[DFT-r2SCAN] diffusion of silicon along the Σ5 (210)[001] symmetrical tilt grain boundary in body-centered cubic molybdenum (remark: this method missed its lab check): segregation energy referenced to the solute's lowest-energy site in bulk Mo (negative values favor segregation) = -1.40 eV